First-principles data

At the r²SCAN+rVV10 level, the reaction CF3C2H4SH → C3H4F3S* + H* (by S-H scission, opening one of the surface's Si-O bonds) on methylated a-SiO2 representing SiOCH, with surface densities of 2.8 nm⁻² for Si-CH3 and 1.4 nm⁻² for OH (slab cell with a surface area of 1.45 nm²) (remark: this method missed its lab check on barriers; one patch of a glass that a learned potential made; the slab may have a lower form) shows an E_TS − E_IS, with the adsorbed state as initial state (IS) of 1.44 eV and an apparent activation energy relative to the separated reactants of 0.70 eV. At the rev-vdW-DF2//r²SCAN+rVV10 level, a neutral Sb atom on As's site in clean c(4×4)α-reconstructed GaAs(001) surface (lateral cell area of 1.28 nm²) (remark: r2SCAN+rVV10 missed its lab check) shows a segregation energy from the eighth atomic layer to the top atomic layer (negative if favourable) of -0.67 eV, a segregation energy from the eighth atomic layer to the second atomic layer (a fourfold site) (negative if favourable) of -0.13 eV, a segregation energy from the eighth atomic layer to the second atomic layer (a fourfold site next to two anions) (negative if favourable) of -0.39 eV, a segregation energy from the eighth atomic layer to the second atomic layer (a threefold site) (negative if favourable) of -0.35 eV, a segregation energy from the eighth atomic layer to the second atomic layer (a threefold site next to one anion) (negative if favourable) of -0.47 eV and a segregation energy from the eighth atomic layer to the fourth atomic layer (negative if favourable) of -0.10 eV. At the PBE0-D3(BJ)/SMD//B3LYP-D4 with no outer waters level, the aqueous conversion of [VOF(OH)(H2O)3]⁺ (distorted octahedral, singlet) to [VOF(OH)(H2O)2]⁺ (trigonal bipyramidal, singlet) (balanced by liquid water) (remark: not checked against measurements) shows a standard Gibbs energy change (ΔG°, 25 °C) of 7.5 kJ/mol. According to rev-vdW-DF2, CH3N(CH3)CHO(ads) → CH3N(CH)CH3(ads) + O(ads) on the Cu(111) surface (remark: this method missed its lab check) has a reaction barrier measured from the adsorbed reactant of 1.74 eV and an apparent activation energy relative to the gas-phase reactant of 1.10 eV. According to rev-vdW-DF2, Mo(cyclo-CCHCHCHCH)(CO)2(NO)(ads) on Mo(321) has a nearest-neighbor distance from adsorbate Mo to surface Mo of 2.60 Å, a shortest interfacial C–Mo bond, adsorbate C to surface Mo of 2.11 Å, a shortest interfacial O–Mo bond, adsorbate O to surface Mo of 2.04 Å, a shortest interfacial N–Mo bond, adsorbate N to surface Mo of 2.00 Å, a largest Mo-C bond length inside the adsorbate of 2.42 Å and a longest C-C bond length in the adsorbate of 1.51 Å. According to harmonic transition-state theory on r²SCAN+rVV10//rev-vdW-DF2, the reaction Rh(acac)(CO)2* → Rh(CO)2* + acac* on Rh(111) precovered with 10.2 O per nm² (1.57 nm² cell, acac: acetylacetonate) (remark: the same calculation in rev-vdW-DF2 missed its lab check on clean surfaces' barriers; a lower path may have been missed; any barrier to entering the layer is left out; the slab's lower magnetic state isn't used; may be too fast, as any rise to the separated fragments isn't counted) has a decadic logarithm of the reactive sticking coefficient at 300 °C in the absence of blocking by the layer of 0.0. At the optB88-vdW//r²SCAN+rVV10 level, tetrakis(dimethylamido)hafnium adsorbed on a full inhibitor layer of butanethiol (bound by BuSH → C4H9S* + ½ H2; 5.4 per nm²) on bare Pt(111) (1.67 nm² cell) (remark: not checked against measurements) shows an adsorption energy of the intact molecule, negative when bound of -0.82 eV. At the r²SCAN+rVV10 level, a free-standing (-101) film of 4 cation layers cut from monoclinic (P21/c) HfO2 (bare) (remark: not checked against measurements; the film left that phase as it relaxed, and what it became depends on the search) shows a surface excess energy per unit area relative to the parent crystal, averaged over both sides of 1.744 J/m^2, a ΔE vs. bulk monoclinic (P21/c) of 944.1 meV per cation and an absolute vacuum-level difference between the two surfaces of 0.00 eV.